compound	symmetry	case	theory	lattice parameter a [angstrom]	lattice constant b [angstrom]	c-axis length [angstrom]	mean dopant-site bond length (CN = 3) [angstrom]	per-atom volume change ΔV/V0 [%]
Ba1 Br2 H2 O7	C2/c	I at the Br position, site fraction 1/4	hybrid DFT (HSE06)	13.12	8.134	9.025	1.796	1.242